DFT results

aqueous [Zn(H2P2O7)(H2O)4], octahedral, singlet, ligand bound by 2 phosphoryl O, protonated at phosphoryl O ×2; ligand, in any protonation state: pyrophosphate by B3LYP-D4/C-PCM with no outer waters -> shortest bond length from Zn to the ligand's phosphoryl O 2.063 Å, longest bond length from Zn to the ligand's phosphoryl O 2.098 Å, shortest Zn–O_w bond distance 2.139 Å, maximum Zn–O distance to coordinated water 2.174 Å